formula; system; theory; remark; initial-state In 1s core-level binding energy shift relative to the In average in the defect-free film [eV]; In 1s binding energy shift in the initial-state approximation, relative to the same atom without the defect [eV]
am-In2O3; "In atom (bonded to 5 O; 2.48 Å from the defect) at an O vacancy holding one H (charge +1; as H on metal; the missing O was bonded to 4 In; nearest metals In at 2.1 Å, In at 2.1 Å, In at 2.4 Å, In at 2.5 Å and In at 3.5 Å)"; r2SCAN; "not checked against measurements; a learned potential made the glass; without the cell's charged background, about 0.2 eV higher per unit of positive charge; with the core hole its sign may differ"; 0.60; 0.34
amorphous In-Ga mixed oxide with a molar In-to-Ga ratio of 2:1; "In atom (bonded to 6 O; 3.84 Å from the defect) at an O vacancy holding one H (charge -1; as H on metal; the missing O was bonded to 3 In and 1 Ga; nearest metals In at 1.9 Å, Ga at 2.1 Å, In at 2.1 Å, In at 2.6 Å and In at 3.3 Å)"; r2SCAN; "not checked against measurements; a learned potential made the glass; the structure isn't a minimum in HSE06; it may ionize in a larger cell; metals trap two of the electrons, and in HSE06 such forms are almost never as stable as charge +1; without the cell's charged background, about 0.2 eV higher per unit of positive charge; with the core hole its sign may differ"; 0.02; -0.14
In-Ga-Zn oxide (amorphous, 3:1:1 metal atomic ratio); "In atom (bonded to 6 O; 3.48 Å from the defect) at an O vacancy (charge +2; the missing O was bonded to 3 In and 1 Zn; nearest metals In at 2.5 Å, In at 2.6 Å, Zn at 2.7 Å, In at 2.9 Å and In at 3.4 Å)"; r2SCAN; "not checked against measurements; a learned potential made the glass; without the cell's charged background, about 0.2 eV higher per unit of positive charge; with the core hole its sign may differ"; 0.12; 0.09
amorphous In-Zn mixed oxide with a molar In-to-Zn ratio of 2:1; "In atom (bonded to 6 O; to 5 O without the defect; 3.87 Å from the defect) at interstitial H (charge -1; as H on metal; nearest metals In at 1.9 Å, In at 1.9 Å, In at 2.5 Å, In at 3.1 Å and In at 3.4 Å)"; r2SCAN; "not checked against measurements; a learned potential made the glass; the structure isn't a minimum in HSE06; usually not the lowest form at this charge; includes a lasting rearrangement of the glass; without the cell's charged background, about 0.2 eV higher per unit of positive charge; with the core hole its sign may differ"; -0.17; -0.67
underdense amorphous InGaZnO4 of density 5.24 g/cm³; "In atom (bonded to 5 O; 3.12 Å from the defect) at an O vacancy with one H 2.8 Å away (charge -1; as H on metal; the missing O was bonded to 2 Ga and 2 Zn; the metals nearest to the vacant site are Ga at 1.5 Å, Ga at 1.6 Å, Zn at 2.5 Å, Zn at 2.8 Å and Ga at 3.6 Å)"; r2SCAN; "not checked against measurements; a learned potential made the glass; metals trap two of the electrons, and in HSE06 such forms are almost never as stable as charge +1; without the cell's charged background, about 0.2 eV higher per unit of positive charge; with the core hole its sign may differ"; -0.32; 0.09